Simulation summary

amorphous InGaZnO₄, O atom (bonded to 3 In and 1 Ga; 3.58 Å from the defect) at an O vacancy holding one H (charge -1; as H on metal; the missing O was bonded to 3 In and 1 Ga; nearest metals In at 2.1 Å, In at 2.3 Å, Ga at 2.4 Å, In at 2.6 Å and Ga at 3.7 Å); LAK on r2SCAN geometries (remark: such values missed their lab check; a learned potential made the glass; metals trap two of the electrons, and in HSE06 such forms are almost never as stable as charge +1); C_Q(¹⁷O): -1.82 MHz